hybrid DFT (HSE06) predicts that monoclinic BiNbO4 (P2/c, No. 13) has an average distance from the Bi site to its 6 nearest neighbors of 2.377 Å.

DFT (r2SCAN) gives monoclinic Sc6Bi2PS3 (C2/m, No. 12) an average distance from the Bi site to its 6 nearest neighbors of 2.908 Å.

DFT (r2SCAN) predicts that Sr2SbSnBi (P21/m) has an average distance from the Bi site to its 6 nearest neighbors of 3.262 Å.

DFT (r2SCAN) gives monoclinic Sc6InBi2S3 (C2/m, No. 12) an average distance from the Bi site to its 6 nearest neighbors of 3.061 Å.

DFT-PBEsol gives monoclinic Bi2Se3 (P2_1/m, No. 11) an average distance from the Bi site to its 6 nearest neighbors of 2.950 Å.

r2SCAN+D3(BJ) gives monoclinic Bi3AsS2Se4 (Cm, No. 8) an average distance from the Bi site to its 6 nearest neighbors of 2.892 Å.

DFT (r2SCAN) gives monoclinic La6BiPSe4 (C2/m, No. 12) an average distance from the Bi site to its 6 nearest neighbors of 3.202 Å.

r2SCAN+rVV10 gives monoclinic GaBi3Se3Te3 (Pm, No. 6) an average distance from the Bi site to its 6 nearest neighbors of 3.055 Å.

hybrid DFT (HSE06) predicts that monoclinic VBiO5 (C2/c, No. 15) has an average distance from the Bi site to its 6 nearest neighbors of 2.077 Å.